Computed values

crystal	symmetry	functional	result
AgAuSe	Cmcm	HSE	calculated lowest direct bandgap 1.18 eV; calculated band gap including spin-orbit coupling 1.11 eV; calculated lowest direct bandgap including spin-orbit interaction 1.14 eV
BaPt₃In₄	R3̄m	r²SCAN	Ba 5d contribution to N(E_F) in states per eV per Ba atom 0.42; Pt 5d contribution to N(E_F) in states per eV per Pt atom 0.24; In 5s contribution to N(E_F) in states per eV per In atom 0.082; In 5p contribution to N(E_F) in states per eV per In atom 0.41